Computed values

Hf<sub>3</sub>SnO<sub>8</sub> in P2; r²SCAN; electron-phonon contribution to the band gap temperature coefficient at 300 K (fixed lattice) -0.72 meV/K; fixed-lattice el-ph contribution to ΔE<sub>g</sub>(ZPR) -528 meV; explicit electron-phonon contribution to the E<sub>g</sub> shift at 300 K (zero-point plus thermal) -648 meV